Computed values

We ran PBEsol+DMFT at 600 K with a fixed double counting on tetragonal Fe3B2 (P4/mbm, No. 127) and found that its share of the density of states projected onto magnetic ions at the poorer gap edge in dynamical mean-field theory (0 if there is no gap or a wide band sets it) is 0.00 % and its mean long-time local moment on iron in dynamical mean-field theory is 1.20 Bohr magnetons.